Calculated properties

Calculations on SiC(CH3)(NCH3)2 adsorbed on Co(0001) with rev-vdW-DF2 (remark: some starts fell apart, so it may be short-lived) yield a shortest bond from adsorbate N to surface Co of 1.97 Å, a shortest bond from adsorbate Si to surface Co of 2.20 Å, a longest C-N bond length within the adsorbate of 1.47 Å, a C-C bond length within the adsorbate of 1.51 Å and a C-Si bond length within the adsorbate of 2.10 Å.